{"formula": "amorphous gallium zinc oxide with an atomic Ga:Zn ratio of 2:1", "case": "Ga atom (neighbours O at 1.77, 1.80 and 1.83 Å; nearest metal Ga at 3.09 Å; 1.73 Å from the defect) at an O vacancy (charge +1; the missing O was bonded to 2 Ga and 1 Zn; nearest metals Ga at 1.7 Å, Ga at 1.7 Å, Zn at 2.1 Å, Zn at 3.6 Å and Zn at 3.8 Å)", "xc": "HSE06 on r2SCAN geometries", "remark": "not checked against measurements; a learned potential made the glass; this method's Ga and In couplings were 30 to 70% too small in two measured radicals; the isotropic part lacks core polarization; this form is never the stable one in HSE06", "isotropic ⁶⁹Ga hyperfine coupling [MHz]": 334, "principal ⁶⁹Ga hyperfine value (smallest in size) [MHz]": 296, "principal ⁶⁹Ga hyperfine value (middle in size) [MHz]": 300, "principal ⁶⁹Ga hyperfine value (largest in size) [MHz]": 406}